Computed values

HSE06 run on interstitial O near the interface of amorphous Hf0.5Zr0.5O2 on amorphous SiO2, 1.2 Å into the amorphous Hf0.5Zr0.5O2 from interface 1, bonded to 3 Zr at charge +1, bonded to 3 Zr at charge -2 (remark: one site in one model; a metastable level; includes a wider rearrangement of the stack; the defect moves or rebonds away from this site; this method missed its lab check) finished: -1/-2 trap level above the valence band edge of amorphous Hf₀.₅Zr₀.₅O₂ = 1.28 eV, trap level (-1/-2) below EC of a-Hf₀.₅Zr₀.₅O₂ = 4.03 eV, -1/-2 trap level above the valence band edge of amorphous SiO₂ = 2.04 eV, trap level (-1/-2) below EC of a-SiO₂ = 5.43 eV